Simulation summary

At the HSE level, tetragonal HgZn3S4 in #121 shows a calculated minimum direct band gap of 2.42 eV.
According to HSE, tetragonal SrGeN2 in #122 has a calculated minimum direct band gap of 3.91 eV.
According to r²SCAN, hexagonal ZnIn2Ga2O7 in #186 has a calculated minimum direct band gap of 1.78 eV.
At the HSE level, tetragonal Cs2CaH2F2 in #139 shows a calculated minimum direct band gap of 5.34 eV.
According to HSE, rhombohedral AgTaO3 in #167 has a calculated minimum direct band gap of 3.54 eV.
At the HSE level, triclinic Ga9Al7O24 in #1 shows a calculated minimum direct band gap of 5.30 eV.
At the HSE level, Sc2O3 in P-3m1 shows a calculated minimum direct band gap of 5.64 eV. As measured, Sc2O3 (Ia-3) has a band gap of 5.9 eV (single crystal).
According to HSE, triclinic ReTeSe in #2 has a calculated minimum direct band gap of 1.51 eV.